tetragonal Co4Pd4Zn(310) surface in I4/mmm, no. 139 by r²SCAN -> γ_surf 1.8 J/m2
Na3VH6 in P21/c, (100) surface by r2SCAN+rVV10 -> γ_surf 0.5 J/m2
orthorhombic ThMnSi2(150) surface in Cmcm, no. 63 by r²SCAN -> γ_surf 1.3 J/m2
Li2RuTaO6 in Pc, (010) surface by r²SCAN -> γ_surf 1.3 J/m2
tetragonal NbPO5(001) surface in P4_2/m, no. 84 by r²SCAN -> γ_surf 0.6 J/m2
tetragonal BaAl2S4(100) surface in I422, no. 97 by r²SCAN -> γ_surf 0.3 J/m2
hexagonal Cs35Au36(21-30) surface in P-6m2, no. 187 by r²SCAN -> γ_surf 0.2 J/m2
triclinic Cs8CrO5(N3)3F(100) surface in P1, no. 1, no spin by r2SCAN+rVV10 (remark: perhaps lowered by a distortion) -> γ_surf 0.3 J/m2
cubic Mg2CuSn(311) surface in F-43m, no. 216 by r2SCAN+rVV10 (remark: perhaps lowered by a distortion) -> γ_surf 0.1 J/m2
trigonal Co2AlSi2(01-11) surface in P-3m1, no. 164, no spin by r²SCAN -> γ_surf 1.8 J/m2
tetragonal V8WGe(101) surface in I4_1/a, no. 88 by r²SCAN -> γ_surf 2.7 J/m2
trigonal Cu3ZnTe4(0001) surface in P3m1, no. 156 by r2SCAN+rVV10 -> γ_surf 0.4 J/m2
TaNbO4 in I41md, (110) surface by r²SCAN -> γ_surf 1.1 J/m2
rhombohedral ScAlO3(01-12) surface in R3c, no. 161 by r²SCAN -> γ_surf 1.6 J/m2
orthorhombic Mn3Te2Cl4(120) surface in Pnnm, no. 58 by r2SCAN+rVV10 (remark: may be polar) -> γ_surf 0.4 J/m2
tetragonal RbLi(NO3)2(001) surface in I-42d, no. 122 by r²SCAN -> γ_surf 0.2 J/m2